Simulation summary

formula & case & method & remark & ΔE$_{sub}$ [eV] \\
\hline
γ-Sr$_{2}$GeSe$_{4}$ & I$_{\mathrm{Se}}$ (3-fold site), substitution level 1/16 & vdW-DF2 & doubtful: it includes the strain energy of another functional's geometry & 0.0 \\